Calculated properties

Calculations on orthorhombic Mg3ZnS2Te2 (space group Pmm2) with GGA-PBEsol yield a Voigt–Reuss–Hill shear modulus of 15.52 GPa, a Young's modulus (Voigt–Reuss–Hill average) of 42.08 GPa, a polycrystalline Poisson's ratio ν (Hill average) of 0.356, a longitudinal sound velocity vl (polycrystalline) of 4.386 km s⁻¹ and a transverse elastic wave velocity in the polycrystal of 2.075 km s⁻¹. With SevenNet-l3i5 (machine-learned potential), we obtain for rhombohedral CsRb2Na3As2 (space group R-3m) a Voigt–Reuss–Hill shear modulus of 5.18 GPa, a Young's modulus (Voigt–Reuss–Hill average) of 13.71 GPa, an elastic constant C11 of 18.45 GPa, an elastic constant C12 of 8.67 GPa, an elastic constant C13 of 8.68 GPa and an elastic constant C33 of 30.76 GPa. Calculations on cubic Mg3PCl3 (space group Pm-3m) with PET-OMAD-S (machine-learned potential) yield a Voigt–Reuss–Hill shear modulus of 40.06 GPa, a Young's modulus (Voigt–Reuss–Hill average) of 95.79 GPa, an elastic constant C11 of 112.0 GPa, an elastic constant C12 of 22.70 GPa, an elastic constant C44 of 37.27 GPa and a polycrystalline Poisson's ratio ν (Hill average) of 0.196. With SevenNet-0 (machine-learned potential), we obtain for trigonal Ca2MgSe3 (space group P-3m1) a Voigt–Reuss–Hill shear modulus of 23.54 GPa, a Young's modulus (Voigt–Reuss–Hill average) of 61.46 GPa, an elastic constant C11 of 82.22 GPa, an elastic constant C12 of 39.64 GPa, an elastic constant C13 of 35.61 GPa and an elastic constant C33 of 86.91 GPa.